Computed values

rutile-structured TiO2 with 1 scandium substituted for titanium and 1 interstitially incorporated lithium per 16 formula units, lowest arrangement found, stress-free, space group P1, the ideal rutile cell's axes a ≤ b, single domain at 0 K and fixed strain / LDA (remark: the same calculation in r2SCAN+rVV10 missed its lab check; the rutile cell can't hold a distortion that may lower it; undoped rutile TiO2 comes out much too soft) / mean static relative permittivity 146 / a-axis static dielectric constant 115 / ε_b(0) 132 / static dielectric tensor component ε_cc 192
HfO2 (polar orthorhombic Pca2₁) doped with Ba on 6.25% of the cation sublattice and charge-balanced by vacancies on 3.12% of O sites, (001) film at -2% biaxial strain, one quasi-random Hf30Ba2O62 cell / PBEsol (remark: not checked against measurements) / direction-averaged clamped-strain static permittivity 21.4 / low-frequency dielectric constant along the growth direction at constant strain 23.6 / average high-frequency dielectric constant ε_∞ 5.12 / long-axis (a) static dielectric constant, strain-clamped 19.3 / static relative permittivity ε_r along the b axis at constant strain 21.2 / static dielectric tensor component ε_33 at fixed strain, with 3 along the polar axis c 23.6
monoclinic HfO2, space group P21/c, with Mg on 6.25% and Mo on 6.25% of cation sites, stress-free, one quasi-random Hf28Mg2Mo2O64 cell / LDA / direction-averaged clamped-strain static permittivity 19.1 / minimum principal static dielectric constant (clamped, constant strain) 15.4 / intermediate principal static κ at fixed strain 20.0 / highest principal static relative permittivity at constant strain 21.9
Ba-doped SrTiO3 perovskite (4 Ba replacing Sr per 8 f.u.), one quasi-random cell, (111) film clamped to the lattice of SrRuO3, space group Cc, pseudocubic axes a ≤ b ≤ c, single domain at 0 K and fixed strain / PBEsol (remark: the same calculation in r2SCAN+rVV10 missed its lab check; functionals disagree over twofold along one direction; for one orientation of the dopants; the cell is polar, so this may be a frozen ferroelectric's response; omits the quantum motion that keeps real SrTiO3 non-polar) / mean static relative permittivity 129 / out-of-plane static dielectric constant 89.9 / a-axis static dielectric constant 130 / ε_b(0) 130 / static dielectric tensor component ε_cc 127
polar Pca2₁ Hf0.5Zr0.5O2 with cation-site fractions of 6.25% Sr and 12.5% Ta, stress-free, one quasi-random Hf13Zr13Ta4Sr2O64 cell / LDA / direction-averaged clamped-strain static permittivity 25.6 / long-axis (a) static dielectric constant, strain-clamped 21.4 / static relative permittivity ε_r along the b axis at constant strain 29.0 / static dielectric tensor component ε_33 at fixed strain, with 3 along the polar axis c 26.5
tetragonal P42/nmc HfO2 co-doped with Gd on 12.5% of cation sites and F on 6.25% of anion sites, stress-free, one quasi-random Hf28Gd4O60F4 cell / r²SCAN+rVV10 (remark: this method missed its lab check; the tetragonal cell is distorted, and is tetragonal only on average) / direction-averaged clamped-strain static permittivity 35.4 / minimum principal static dielectric constant (clamped, constant strain) 20.5 / intermediate principal static κ at fixed strain 34.5 / highest principal static relative permittivity at constant strain 51.4
a (111) superlattice of perovskite SrTiO3 and BaZrO3, 2 and 2 cation planes in turn, stress-free, space group P1, pseudocubic axes a ≤ b ≤ c, single domain at 0 K and fixed strain / PBEsol (remark: the same calculation in r2SCAN+rVV10 missed its lab check; functionals disagree on how polar it is; the cell is polar, so this may be a frozen ferroelectric's response; omits the quantum motion that keeps real SrTiO3 non-polar) / mean static relative permittivity 296 / out-of-plane static dielectric constant 119 / a-axis static dielectric constant 252 / ε_b(0) 323 / static dielectric tensor component ε_cc 312
ZrO2 in the monoclinic P21/c phase, Y substituting on 6.25% of cation sites and Cl on 3.12% of anion sites, stress-free, one quasi-random Zr30Y2O62Cl2 cell / r²SCAN / direction-averaged clamped-strain static permittivity 20.7 / minimum principal static dielectric constant (clamped, constant strain) 17.4 / intermediate principal static κ at fixed strain 21.9 / highest principal static relative permittivity at constant strain 22.9
ZrO2 (polar orthorhombic Pca2₁) doped with Ga on 12.5% of the cation sublattice and charge-balanced by vacancies on 3.12% of O sites, (111) film at 0% biaxial strain, one quasi-random Zr28Ga4O62 cell / r²SCAN (remark: not checked against measurements; the polar phase is strongly distorted) / direction-averaged clamped-strain static permittivity 30.8 / low-frequency dielectric constant along the growth direction at constant strain 35.4 / average high-frequency dielectric constant ε_∞ 4.84 / long-axis (a) static dielectric constant, strain-clamped 20.9 / static relative permittivity ε_r along the b axis at constant strain 30.3 / static dielectric tensor component ε_33 at fixed strain, with 3 along the polar axis c 41.1
SrTiO3 (perovskite, 8 f.u. cell, 4 Ca in place of Sr, 4 Hf in place of Ti), one quasi-random cell, stress-free, space group P1, pseudocubic axes a ≤ b ≤ c, single domain at 0 K and fixed strain / PBEsol (remark: the same calculation in r2SCAN+rVV10 missed its lab check; the perovskite cell's tilts and polarity may come from its cation order; the cell is polar, so this may be a frozen ferroelectric's response; omits the quantum motion that keeps real SrTiO3 non-polar) / mean static relative permittivity 60.0 / a-axis static dielectric constant 78.2 / ε_b(0) 51.5 / static dielectric tensor component ε_cc 50.3
Pb-doped CaTiO3 perovskite (1 Pb replacing Ca per 8 f.u.), stress-free, space group Pm, pseudocubic axes a ≤ b ≤ c, single domain at 0 K and fixed strain / PBEsol (remark: the same calculation in r2SCAN+rVV10 missed its lab check; the perovskite cell's tilts and polarity may come from its cation order; the cell is polar, so this may be a frozen ferroelectric's response; r2SCAN+rVV10 overestimates undoped CaTiO3's permittivity) / mean static relative permittivity 287 / a-axis static dielectric constant 470 / ε_b(0) 226 / static dielectric tensor component ε_cc 164
Ti-doped rock-salt MgO (1 Ti replacing Mg, 1 Mg vacancy, 16 formula units), lowest arrangement found, stress-free, space group I4/mmm, pseudocubic axes a ≤ b ≤ c, single domain at 0 K and fixed strain / PBEsol (remark: the same calculation in r2SCAN+rVV10 missed its lab check; r2SCAN+rVV10 misses the rise in permittivity seen in real (Be,Mg)O films) / mean static relative permittivity 13.2 / a-axis static dielectric constant 14.2 / ε_b(0) 14.2 / static dielectric tensor component ε_cc 11.2
tetragonal P42/nmc Hf0.5Zr0.5O2 co-doped with Al on 6.25% of cation sites and H on 3.12% of anion sites, stress-free, one quasi-random Hf15Zr15Al2O62H2 cell / HSE06 (remark: the same calculation in r2SCAN+rVV10 missed its lab check; the tetragonal cell is distorted, and is tetragonal only on average; the cell is held, and may deform if free; linear only in small fields; functionals disagree widely) / direction-averaged clamped-strain static permittivity 25.9 / minimum principal static dielectric constant (clamped, constant strain) 17.7 / intermediate principal static κ at fixed strain 23.2 / highest principal static relative permittivity at constant strain 36.8
perovskite BaTiO3 with 1 Zn for Ti and 2 Nb for Ti in 8 formula units, lowest arrangement found, stress-free, space group Cm, pseudocubic axes a ≤ b ≤ c, single domain at 0 K and fixed strain / LDA (remark: the same calculation in r2SCAN+rVV10 missed its lab check; the cell is polar, so this may be a frozen ferroelectric's response) / mean static relative permittivity 89.9 / a-axis static dielectric constant 87.8 / ε_b(0) 87.8 / static dielectric tensor component ε_cc 94.1
polar orthorhombic (Pca21) Hf0.5Zr0.5O2 with Sr on 3.12% of the cation sites and W on 3.12% of the cation sites, stress-free, one quasi-random Hf15Zr15SrWO64 cell / PBEsol / direction-averaged clamped-strain static permittivity 25.5 / long-axis (a) static dielectric constant, strain-clamped 22.3 / static relative permittivity ε_r along the b axis at constant strain 28.0 / static dielectric tensor component ε_33 at fixed strain, with 3 along the polar axis c 26.2
Gd,Ge-codoped polar orthorhombic (Pca2_1) Hf0.5Zr0.5O2 with Gd on 6.25% and Ge on 3.12% of the cation sites and compensating vacancies on 1.56% of the O sites, stress-free, one quasi-random Zr15Hf14Gd2GeO63 cell / r²SCAN / direction-averaged clamped-strain static permittivity 25.1 / long-axis (a) static dielectric constant, strain-clamped 21.0 / static relative permittivity ε_r along the b axis at constant strain 26.6 / static dielectric tensor component ε_33 at fixed strain, with 3 along the polar axis c 27.7
monoclinic HfO2, space group P21/c, with Ca on 6.25% and W on 6.25% of cation sites, stress-free, one quasi-random Hf28Ca2W2O64 cell / LDA / direction-averaged clamped-strain static permittivity 18.5 / minimum principal static dielectric constant (clamped, constant strain) 15.1 / intermediate principal static κ at fixed strain 19.5 / highest principal static relative permittivity at constant strain 21.1
Ruddlesden-Popper-type Ba4Zr3O10, (001) film at 0% biaxial strain, space group I4/mmm, the ideal Ruddlesden-Popper cell's axes a ≤ b, single domain at 0 K and fixed strain / r²SCAN+rVV10 with PBEsol's Born charges and ε∞ (remark: not checked against measurements) / mean static relative permittivity 39.0 / out-of-plane static dielectric constant 27.5 / a-axis static dielectric constant 44.7 / ε_b(0) 44.7 / static dielectric tensor component ε_cc 27.5
Si-substituted Hf0.25Zr0.75O2 with the tetragonal P42/nmc structure and an Si cation fraction of 6.25%, stress-free, one quasi-random Zr23Hf7Si2O64 cell / r²SCAN (remark: the same calculation in r2SCAN+rVV10 missed its lab check; the tetragonal cell is distorted, and is tetragonal only on average) / direction-averaged clamped-strain static permittivity 38.0 / minimum principal static dielectric constant (clamped, constant strain) 19.5 / intermediate principal static κ at fixed strain 44.2 / highest principal static relative permittivity at constant strain 50.4
monoclinic HfO2, space group P21/c, with Ca on 6.25% and Nb on 12.5% of cation sites, stress-free, one quasi-random Hf26Nb4Ca2O64 cell / PBEsol / direction-averaged clamped-strain static permittivity 19.7 / minimum principal static dielectric constant (clamped, constant strain) 15.9 / intermediate principal static κ at fixed strain 20.6 / highest principal static relative permittivity at constant strain 22.6
Sc/P co-doped tetragonal Hf0.5Zr0.5O2 (P42/nmc) with 9.38% Sc and 9.38% P on the cation sites, stress-free, one quasi-random Hf13Zr13Sc3P3O64 cell / LDA (remark: the same calculation in r2SCAN+rVV10 missed its lab check; the tetragonal cell is distorted, and is tetragonal only on average; the cell is held, and may deform if free) / direction-averaged clamped-strain static permittivity 32.7 / minimum principal static dielectric constant (clamped, constant strain) 22.0 / intermediate principal static κ at fixed strain 29.3 / highest principal static relative permittivity at constant strain 46.7
ZrO2 in the monoclinic P21/c phase, V substituting on 3.12% of cation sites and N on 1.56% of anion sites, stress-free, one quasi-random Zr31VO63N cell / HSE06 / direction-averaged clamped-strain static permittivity 19.8 / minimum principal static dielectric constant (clamped, constant strain) 17.1 / intermediate principal static κ at fixed strain 20.7 / highest principal static relative permittivity at constant strain 21.6
monoclinic (P21/c) ZrO2 with Ba on 6.25% of the cation sites and Nb on 12.5% of the cation sites, stress-free, one quasi-random Zr26Nb4Ba2O64 cell / HSE06 (remark: the monoclinic phase is strongly distorted) / direction-averaged clamped-strain static permittivity 23.2 / minimum principal static dielectric constant (clamped, constant strain) 18.0 / intermediate principal static κ at fixed strain 24.2 / highest principal static relative permittivity at constant strain 27.4
rocksalt MgO/ZnO (111) superlattice, 3 and 1 cation planes in turn, stress-free, space group R-3m, pseudocubic axes a ≤ b ≤ c, single domain at 0 K and fixed strain / r²SCAN+rVV10 with PBEsol's Born charges and ε∞ (remark: not checked against measurements; r2SCAN+rVV10 misses the rise in permittivity seen in real (Be,Mg)O films) / mean static relative permittivity 12.0 / out-of-plane static dielectric constant 11.1 / a-axis static dielectric constant 12.0 / ε_b(0) 12.0 / static dielectric tensor component ε_cc 12.0
perovskite CaTiO3 with 1 Bi for Ca and 1 K for Ca in 8 formula units, lowest arrangement found, stress-free, space group Pmm2, pseudocubic axes a ≤ b ≤ c, single domain at 0 K and fixed strain / r²SCAN+rVV10 with PBEsol's Born charges and ε∞ (remark: this method missed its lab check; the perovskite cell's tilts and polarity may come from its cation order; a very soft mode makes the permittivity uncertain along one axis; functionals disagree over twofold along one direction; functionals give different space groups; the cell is polar, so this may be a frozen ferroelectric's response; r2SCAN+rVV10 overestimates undoped CaTiO3's permittivity) / mean static relative permittivity 209 / a-axis static dielectric constant 152 / ε_b(0) 448 / static dielectric tensor component ε_cc 28.0
BaTiO3 (perovskite, 8 f.u. cell, 1 Nb in place of Ti, 1 N in place of O), lowest arrangement found, stress-free, space group Cm, pseudocubic axes a ≤ b ≤ c, single domain at 0 K and fixed strain / PBEsol (remark: the same calculation in r2SCAN+rVV10 missed its lab check; the cell is polar, so this may be a frozen ferroelectric's response) / mean static relative permittivity 55.8 / a-axis static dielectric constant 67.5 / ε_b(0) 67.5 / static dielectric tensor component ε_cc 32.3
anatase-type TiO2 with 1 Zn on the Ti sublattice and 1 Zn in interstitial positions per 16 formula units, lowest arrangement found, stress-free, space group Pmm2, the ideal anatase cell's axes a ≤ b, single domain at 0 K and fixed strain / r²SCAN+rVV10 with PBEsol's Born charges and ε∞ (remark: this method missed its lab check; functionals give different space groups; the cell is polar, so this may be a frozen ferroelectric's response) / mean static relative permittivity 79.9 / a-axis static dielectric constant 142 / ε_b(0) 72.0 / static dielectric tensor component ε_cc 26.2
gadolinium-doped tetragonal HfO2 (space group P42/nmc) with Gd on 12.5% of its cation sites and compensating vacancies on 3.12% of its O sites, clamped to the polar phase's (111) plane at 0% biaxial strain, in its own lowest orientation, one quasi-random Hf28Gd4O62 cell / LDA (remark: the same calculation in r2SCAN+rVV10 missed its lab check; the tetragonal cell is distorted, and is tetragonal only on average) / direction-averaged clamped-strain static permittivity 31.6 / strain-clamped static relative permittivity normal to the film, c axis at about 55° to the normal 27.2 / minimum principal static dielectric constant (clamped, constant strain) 26.9 / intermediate principal static κ at fixed strain 29.8 / highest principal static relative permittivity at constant strain 38.2
tetragonal P42/nmc HfO2 co-doped with V on 12.5% of cation sites and N on 6.25% of anion sites, stress-free, one quasi-random Hf28V4O60N4 cell / LDA (remark: the same calculation in r2SCAN+rVV10 missed its lab check; the tetragonal cell is distorted, and is tetragonal only on average) / direction-averaged clamped-strain static permittivity 31.7 / minimum principal static dielectric constant (clamped, constant strain) 20.0 / intermediate principal static κ at fixed strain 35.5 / highest principal static relative permittivity at constant strain 39.7
terbium-doped HfO2, monoclinic P21/c polymorph, 18.8% cation-site substitution, 4.69% of O sites vacant as compensation, stress-free, one quasi-random Hf26Tb6O61 cell / r²SCAN+rVV10 / direction-averaged clamped-strain static permittivity 16.9 / minimum principal static dielectric constant (clamped, constant strain) 14.9 / intermediate principal static κ at fixed strain 17.4 / highest principal static relative permittivity at constant strain 18.3
dual cation-doped m-HfO2 (P21/c) with Al on 3.12% and Y on 3.12% of cation sites and charge-compensating vacancies on 1.56% of O sites, stress-free, one quasi-random Hf30AlYO63 cell / r²SCAN+rVV10 / direction-averaged clamped-strain static permittivity 17.3 / minimum principal static dielectric constant (clamped, constant strain) 14.8 / intermediate principal static κ at fixed strain 18.3 / highest principal static relative permittivity at constant strain 19.0
monoclinic ZrO2, space group P21/c, with Ca on 6.25% and Nb on 12.5% of cation sites, stress-free, one quasi-random Zr26Nb4Ca2O64 cell / r²SCAN+rVV10 / direction-averaged clamped-strain static permittivity 21.1 / minimum principal static dielectric constant (clamped, constant strain) 16.9 / intermediate principal static κ at fixed strain 22.2 / highest principal static relative permittivity at constant strain 24.1